Simulation summary

InGaAlSb3 (P3m1, #156) was studied in LAK, where its calculated band-gap energy equals 0.39 eV.